According to HSE06, Au on Zr's site in ZrO2 [Pca21] has a r<sub>min</sub>(Au–O), charge state q = +1 of 1.98 Å, a Δr(Au) from the lattice site, q = +1 of 0.34 Å, a r<sub>min</sub>(Au–O), charge state q = 0 of 1.99 Å, a Δr(Au) from the lattice site, q = 0 of 0.31 Å, a r<sub>min</sub>(Au–O), charge state q = -1 of 1.98 Å and a Δr(Au) from the lattice site, q = -1 of 0.27 Å.

At the r2SCAN level, Au on Ga's site in beta-Ga2O3 [C2/m] (on the 4i site with 6 O neighbours at a mean 2.00 Å) shows a r<sub>min</sub>(Au–O), charge state q = -2 of 2.04 Å and a Δr(Au) from the lattice site, q = -2 of 1.08 Å.